K2 Mo3 O10 (C2/c, No. 15) was studied in r²SCAN, where its mean Bader charge (K) equals 0.90 e, its mean Bader charge (Mo) equals 2.75 e and its mean Bader charge (O) equals -1.01 e.
Within r²SCAN, Cu1 Rh1 Ta1 (Imm2, No. 44) is found to have a mean Bader charge (Ta) of 1.23 e, a mean Bader charge (Rh) of -0.93 e and a mean Bader charge (Cu) of -0.30 e.
Within r2SCAN+rVV10, Br5 Rb1 Tl4 (Immm, No. 71) is found to have a mean Bader charge (Rb) of 0.83 e, a mean Bader charge (Tl) of 0.67 e and a mean Bader charge (Br) of -0.70 e.
Ag6Zn (R-3m) was studied in r²SCAN, where its mean Bader charge (Ag) equals -0.05 e and its mean Bader charge (Zn) equals 0.32 e.
Ga1 O9 Sr3 Ti2 (P$\bar{3}$m1, No. 164) was studied in r²SCAN, where its mean Bader charge (Sr) equals 1.63 e, its mean Bader charge (Ga) equals 2.03 e, its mean Bader charge (Ti) equals 2.33 e and its mean Bader charge (O) equals -1.29 e.
cubic perovskite TlCoF$_3$ was studied in r2SCAN+U, where its mean Bader charge (Tl) equals 0.89 e, its mean Bader charge (Co) equals 1.55 e and its mean Bader charge (F) equals -0.81 e.
Within r²SCAN, Co2 P1 Si1 Y1 (I4mm, No. 107) is found to have a mean Bader charge (Y) of 1.73 e, a mean Bader charge (Co) of -0.34 e, a mean Bader charge (Si) of 0.02 e and a mean Bader charge (P) of -1.08 e.
Co2 Gd1 Si2 (I4/mmm, No. 139) was studied in r²SCAN, where its mean Bader charge (Gd) equals 1.56 e, its mean Bader charge (Co) equals -0.61 e and its mean Bader charge (Si) equals -0.18 e.
Rh6 Sb1 Sn1 (Fm$\bar{3}$m, No. 225) was studied in r²SCAN, where its mean Bader charge (Rh) equals -0.27 e, its mean Bader charge (Sn) equals 0.90 e and its mean Bader charge (Sb) equals 0.75 e.
Within r2SCAN+rVV10, Br8 Cs2 Hg1 Pb3 (R3m, No. 160) is found to have a mean Bader charge (Cs) of 0.86 e, a mean Bader charge (Pb) of 1.20 e, a mean Bader charge (Hg) of -0.02 e and a mean Bader charge (Br) of -0.66 e.
Within r2SCAN+rVV10, Ba1 Br6 In2 (R3, No. 146) is found to have a mean Bader charge (Ba) of 1.61 e, a mean Bader charge (In) of 1.14 e and a mean Bader charge (Br) of -0.65 e.
Within r²SCAN, La6Sn2CN (Fm-3m) is found to have a mean Bader charge (La) of 1.32 e, a mean Bader charge (Sn) of -2.02 e, a mean Bader charge (C) of -2.05 e and a mean Bader charge (N) of -1.85 e.